| Compound | Case | Theory | Remark | Result |
|---|---|---|---|---|
| amorphous SiO<sub>2</sub> with 4.1 OH groups/nm² | N atom (in C8H20HfN2; bonded to 2 C and Hf; one of 2 alike) of the adsorbed product of the step O-H* + O-Hf(NEt2)3* → (O)2Hf(NEt2)2* + HNEt2 (earlier: Hf(NEt2)4 binds at O-H and loses NEt2 as HNEt2), coverage 0.69 per nm² | HSE06 ΔSCF on r2SCAN+rVV10 geometries | not checked against measurements; one small patch, and a learned potential made the glass; the surface is metastable, as it has a lower form; the product may have lower forms | core-level N 1s binding-energy shift (relative to N bonded to 2 C and Hf in gaseous Hf(NEt2)4) 0.26 eV |
| β-silicon nitride | N-on-Si antisite defect (NSi), charge -3, atom: N with 2 Si at 1.61 Å, 1.9 Å from the defect | HSE06 ΔSCF on r2SCAN geometries | such values missed their lab check | core-level N 1s binding-energy shift (relative to the same site in the perfect crystal) -4.16 eV; core-level N 1s binding-energy shift (relative to the mean over N's sites in the perfect crystal) -4.06 eV |